| Crystal | Functional | Triplet energy E_T [eV] |
|---|---|---|
| co-doped h-BN under an applied strain of (+1, +2)% with C on B sites (-1,0), (0,0), (1,0), (1,1) and N sites (-1,-1), (0,-1), (1,0) plus Be on B site (0,1) | ΔSCF with r2SCAN | 2.47 |